Calculated properties

r2SCAN meta-GGA gives wurtzite-type GaN with lutetium substituted on 8.33% of the cation sites (zero pressure, one Ga44Lu4N48 SQS, single-domain state) (remark: the same calculation in r2SCAN+rVV10 missed its lab check) a d33 piezoelectric coefficient of 4.0 pm/V, a d31 piezoelectric coefficient of -1.9 pm/V, a d15 piezoelectric coefficient of -3.1 pm/V and an effective d33,f of a film clamped by its substrate, along c of 2.85 pm/V.